First-principles data

orthorhombic MoWTe<sub>4</sub> in #51 was studied in DFT-r2SCAN, where its K<sub>0</sub> equals 28 GPa. Within DFT-r2SCAN, orthorhombic In<sub>2</sub>RhCa in #63 is found to have a K<sub>0</sub> of 71 GPa. cubic Pd<sub>6</sub>NbCa in #225 was studied in DFT-PBEsol, where its K<sub>0</sub> equals 176 GPa. AgSn3 in Pmmm was studied in DFT-r2SCAN, where its K<sub>0</sub> equals 58 GPa. Within DFT-r2SCAN, orthorhombic Sn<sub>5</sub>SeS<sub>4</sub> in #36 is found to have a K<sub>0</sub> of 22 GPa. Within r²SCAN+rVV10, NaGe3N4 in Pbca is found to have a K<sub>0</sub> of 144 GPa. Within r²SCAN+rVV10, AgCu2TaS4 in P-42m is found to have a K<sub>0</sub> of 38 GPa. Within DFT-r2SCAN, orthorhombic AlZn<sub>2</sub>CuPd<sub>2</sub> in #26 is found to have a K<sub>0</sub> of 151 GPa.